Q: What does r²SCAN give for Pa3B2C4 in #71?
A: The electron occupation of the 6d subshell per protactinium atom is 2.6, the electron occupation of the 5f subshell per protactinium atom is 1.5, the centroid of the occupied Pa 5f PDOS (EF = 0) is -1.78 eV, the electron occupation of the 2p subshell per boron atom is 2.2, the electron occupation of the 2p subshell per carbon atom is 3.0 and the centroid of the occupied C 2p PDOS (EF = 0) is -3.19 eV.

Task: estimate the r2SCAN+rVV10 result for Rb2U2NpS6 in #12.
Answer: electron occupation of the 5f subshell per neptunium atom 4.1, centroid of the occupied Np 5f PDOS (EF = 0) -1.09 eV, electron occupation of the 3p subshell per sulfur atom 4.6 and centroid of the occupied S 3p PDOS (EF = 0) -3.52 eV